Compound	Case	Method	Remark	Number of free carriers per dopant in the host's bands
cubic SrTiO3 (Pm-3m) with Hf/(Hf+Ti) = 6.25% (1.0×10²¹ cm⁻³)	non-SOC calculation, ordered array of neutral impurities, host at its undoped r2SCAN lattice constants	r²SCAN	not checked against measurements; forms that distort the whole host were lower	0.00
diamond (Fd-3m) with Si on 3.12% of the C sites (5.5×10²¹ cm⁻³)	periodic array of neutral dopants, at the undoped r2SCAN lattice, no spin-orbit coupling	TASK on r2SCAN geometries	not checked against measurements	0.00
MgZnO2 (Pmc21) with Sn on 6.25% of the Mg sites (1.3×10²¹ cm⁻³)	ordered alloy, periodic array of neutral dopants, at the undoped r2SCAN lattice, no spin-orbit coupling	r²SCAN	not checked against measurements; one dopant per cell can't show mixed charge states	0.00
InP (F-43m) with Sc on 1.56% of the In sites (3.1×10²⁰ cm⁻³)	periodic array of neutral dopants, at the undoped r2SCAN+rVV10 lattice, no spin-orbit coupling	LAK on r2SCAN geometries	not checked against measurements	0.00